First-principles data

Sc$_8$TaSbS$_4$ (No. 38) was studied in DFT (r2SCAN), where its K$_0$ equals 82 GPa. Within DFT (r2SCAN), the point defect $\mathrm{Au_{Rh}}$ (4-fold site) in La$_2$Rh$_3$PtP$_4$ (No. 21) (1 in 9) is found to have an electronic DOS in a window of about ±0.4 eV centered on the Fermi energy of 0.388 states/eV per atom. The (110) surface plane of Na$_2$LiCoH$_6$ (No. 225) (9.9 Å film) was studied in SevenNet-l3i5 (machine-learned potential), where its surface energy γ equals 0.5 J m-2. AgCu5Zn4 (P4/mmm) was studied in hybrid DFT (HSE06), where its calculated energy band gap equals 0.0 eV.